Simulation summary

C4H2N2O4 in P21/c, at 4.5 GPa by rVV10 → softest optical mode frequency at q = 0 (negative if unstable) 105.8 cm-1
Sc4PSeS2 in P2/m by TASK → calculated Eg 0.00 eV